francium astatide (FrAt) (Pm-3m, no. 221) / r2SCAN+rVV10 / ΔH_f: -1.56 eV/atom
TiNb6Se13 (Pm, no. 6) / r2SCAN+rVV10 / ρ_calc: 5.08 g/cm3 / decomposition energy (negative if stable): 48 meV/atom / crystal binding energy relative to isolated atoms: 5.06 eV/atom / density of states at the Fermi level: 0.30 per eV per atom